Simulation summary

a (100)-oriented tetragonal HfNi2B2 surface (space group I4/mmm, #139) (5.1 Å thick film) was studied in GGA-PBEsol, where its surface energy equals 3.3 J/m².

Within vdW-DF2, a (010)-oriented orthorhombic YPdGa2 surface (space group Cmcm, #63) (5.0 Å thick film) (remark: doubtful: it includes the strain energy of another functional's geometry) is found to have a surface energy of 0.9 J/m².

Within GGA-PBEsol, a (100)-oriented orthorhombic SrCa2Zn2 surface (space group Cmmm, #65) (6.6 Å thick film) is found to have a surface energy of 0.7 J/m².

Within GGA-PBEsol, the (001) surface of PuSi (space group Pnma) (11.2 Å film) is found to have a surface energy of 1.5 J/m².